4H-SiC [P6_3mc], Hf_Si, 4H stacking, uncharged defect on the k site of the Si sublattice, mean over directions by HSE06 (partly with r2SCAN force constants) + T-matrix and Boltzmann transport (remark: the same calculation in r2SCAN missed its lab check; from a small supercell, whose images affect the defect strongly) => 300 K lattice thermal conductivity at a defect density of 1E17 cm-3 464 W/mK, phonon thermal conductivity at 300 K and a defect density of 1 × 10¹⁸ cm⁻³ 424 W/mK, κ_lat(300 K) at a defect concentration of 1×10¹⁹ cm⁻³ 309 W/mK, lattice thermal conductivity at 300 K for a defect concentration of 1 × 10²⁰ cm⁻³ 139 W/mK